First-principles data

[DFT-r2SCAN] AgInSeTe(010) surface (Cc), 13.3 Å thick layer: calculated lowest direct band-gap energy E_dir = 1.152 eV
[DFT-PBEsol] AuAg3 (C2/m), Va_Au (q = 0) defect, supercell of 36 atoms, under silver-rich conditions: formation energy E_f = 0.98 eV
[r2SCAN+SOC] Sc5As2Se2 (Cmce), V substituting for Sc (next to 4 As and 2 Se), 1 in 20: DOS near E_F (about ±0.4 eV) = 0.710 states/eV per atom
[DFT-PBEsol] LaSc2Ga4(100) surface (Immm), 10.2 Å thick layer: surface energy = 1.42 J/m^2
[DFT (LDA)] ordered In0.75Al0.25As0.5Sb0.5 (P3m1), Se_Sb defect (site 2 of 2), 1 of 8 replaced (remark: doubtful: it includes the strain energy of another functional's geometry): substitution energy E_sub = -0.43 eV
[DD-r2SCANH] Li3Tl2Br5 (C2/m), Va_Br (q = 0) defect (site 1 of 3), simulation box of 30 atoms: calculated widest band gap in the vicinity of the Fermi level = 2.977 eV, calculated HOMO-LUMO energy gap ΔE_HL = 1.323 eV, total spin moment m_s of the cell = 1 μ_B, largest on-site spin moment = 0.036 μ_B
[DFT-r2SCAN] Cu4NiSi2S7 (P1), Cd substituting for Cu (site 2 of 2), 1 in 8: DOS near E_F (about ±0.4 eV) = 0.175 states/eV per atom, spin polarization near E_F = -57.25 %, total spin moment m_s of the cell = 3 μ_B, largest on-site spin moment = 1.174 μ_B
[MACE-MPA-0 (machine-learned potential)] Zr4PtAg (P4/mmm), Ag_Zr (q = 0) defect (14-fold site), 24-atom supercell, referenced to the pure elements: formation energy E_f = 0.72 eV
[DFT-HSE06] CaAl2Se2Te2 (Cccm): cell volume per atom = 28.9 Å³ per atom
[DFT-PBEsol] MgGa2SnAs4 (I-42m): elastic modulus C33 = 89.94 GPa, elastic modulus C44 = 37.15 GPa, Poisson's ratio (Hill) = 0.293, aggregate compressional wave velocity V_P = 4.531 km s⁻¹, polycrystalline shear wave velocity = 2.452 km s⁻¹, elastic Debye temperature θ_D = 278.0 K
[DD-r2SCANH] Si6C5Ge (C222), neutral Si-on-Ge antisite, 48-atom cell: calculated widest band gap in the vicinity of the Fermi level = 1.062 eV, calculated HOMO-LUMO energy gap ΔE_HL = 1.062 eV
[DFT-PBEsol] Ti2ZnAl(110) surface (P4/mmm), 5.9 Å thick layer: WF = 3.92 eV
[DFT-HSE06] TiTaSn(001) surface (I4/mmm), 21.9 Å thick layer: calculated energy band gap = 0.00 eV
[r2SCAN+rVV10] ZrSnSe4 (Imm2): calculated energy band gap = 0.49 eV
[MEAM (force field)] Ti3Ni5 (Amm2): bulk modulus B = 139 GPa
[PET-OMAD-S (machine-learned potential)] LaIr2SnSb (Cmme), In substituting for Sn, 1 in 6: substitution energy E_sub = 0.30 eV
[DFT-HSE06] lithium bromide (P4_2/mnm): calculated widest band gap in the vicinity of the Fermi level = 6.162 eV, calculated HOMO-LUMO energy gap ΔE_HL = 6.162 eV [experiment: LiBr (NaCl structure, Fm-3m): band gap = 7.95 eV]
[r2SCAN+D3(BJ)] TaMoReS6 (Cm), two-dimensional structure, 2 monolayers: cleaving energy = 0.46 J/m^2
[DFT-PBEsol] Zr2N2O(010) surface (C2/m), 6.4 Å thick layer: calculated energy band gap = 1.10 eV
[HISS] CaRh2GaSi(100) surface (P4/nmm), 4.1 Å thick layer (remark: doubtful: it includes the strain energy of another functional's geometry): surface energy = 1.42 J/m^2
[DFT-HSE06] monoclinic zinc tungstate, Se_O defect (2-fold site), 1 of 16 replaced (remark: doubtful: it relaxed to a cell whose proportions differ from the given one's by over 8%): substitution energy E_sub = 3.36 eV
[rVV10] GaSH (P1), P_S defect (site 1 of 2), 1 of 8 replaced (remark: doubtful: the cell isn't fully relaxed): total spin moment m_s of the cell = 0.889 μ_B, largest on-site spin moment = 0.216 μ_B
[DFT-HSE06] Mg3RhCu2(110) surface (P4/mmm), 8.9 Å thick layer (remark: doubtful): DOS near E_F (about ±0.2 eV) = 0.512 states/eV per atom
[r2SCAN+D3(BJ)-ATM] InSbS3 (C2/m), two-dimensional structure, 1-layer: ionization energy = 6.03 eV